compound & symmetry & theory & result \\
\hline
Ga2V3TaC2 & P3m1, trigonal & r2SCAN+SOC & ΔE_f -0.59 eV/atom \\
AlInBaGe2 & P3m1, trigonal & rVV10+U+SOC & D(E) averaged from about 0.2 eV below to about 0.2 eV above E_F 0.134 states/eV per atom \\
Y3LiNiCuAl3 & P-6 & PET-OMat-S (machine-learned potential) & bulk modulus 67 GPa \\
Zn2Mg2SO3 & Cm, monoclinic & r²SCAN & static dielectric constant 8.0 \\